Computed values

wurtzite Al0.83Sc0.17N with Gd on 2.08% of the cation sites, stress-free, one quasi-random Al39Sc8GdN48 cell, uniform polarization reversal through the layered hexagonal structure by r2SCAN (remark: not checked against measurements) => polarization reversal barrier 166.5 meV per formula unit, energy of the switched state relative to the initial state, with the dopant sites unchanged 1.6 meV per formula unit
isolated Zr⁰–Pt⁰ atom pair, zero of energy at infinitely separated atoms, lowest electronic state obtained by scalar-relativistic r²SCAN (remark: not checked against measurements; r2SCAN's free Zr atom has a configuration that isn't the lowest in CCSD(T); lacks spin-orbit coupling, which matters here) => interaction energy ΔE_int at 1.1 Å 144.9 eV, interaction energy ΔE_int at 1.2 Å 88.38 eV, interaction energy ΔE_int at 1.3 Å 53.44 eV, interaction energy ΔE_int at 1.4 Å 31.30 eV, interaction energy ΔE_int at 1.5 Å 17.05 eV, interaction energy ΔE_int at 1.6 Å 8.041 eV
the aqueous oxidation of the Ge-H bond of Ge(GeH3)2(OH)-H (a cluster model of germanium) by HO2⁻, 3 further explicit waters, etchant at 1 mol/L, one-step oxidation by ωB97M-V/C-PCM//B3LYP-D4 (remark: this method missed its lab check; B3LYP-D4 and ωB97M-V disagree, so the saddle may be misplaced; probably too high, as this functional overestimates saddles with a long O-O bond; ωB97M-V's barriers for Ge and SiGe are far above those from measured etch rates) => activation free energy at 25 °C (largest rise from the reactants or any earlier minimum) 133.5 kJ/mol, decadic logarithm of the Eyring–Polanyi rate per bond in s⁻¹ at 25 °C with etchant at 1 mol dm⁻³ -10.6
B substituting for Si at the (131) twin boundary in C54 TiSi2, one solute atom per 0.73 nm², with a the shortest axis and c the longest by r2SCAN (remark: not checked against measurements) => Rice-Wang ΔW_sep per solute, most favorable free-surface site on either side of the fracture (< 0 embrittling) -0.10 eV, areal change in separation energy caused by the solute, for the most favorable site on either fracture surface -0.02 J/m2, surface segregation energy from a substitutional site in bulk TiSi2, solute at its most stable site on either fracture surface (negative if bound) -1.19 eV